Crystal, Symmetry, Method, Volume per atom [A^3/atom]
Hf4WSi5, R-3m, PW91, 18.6